With GGA-PBEsol, we obtain for a Ti_i center in 4H-silicon carbide (space group P6_3mc, hexagonal) (4H stacking, defect charge +2, 2 unpaired spins) (remark: from a small supercell, whose images affect the defect strongly) a distance from Ti to C (the 3 nearest C) of 2.08 Å, a distance from Ti to Si (the 3 nearest Si) of 2.23 Å, a distance from Ti to C (the 4th to 6th nearest C) of 2.35 Å and a distance from Ti to Si (the 4th to 6th nearest Si) of 2.50 Å.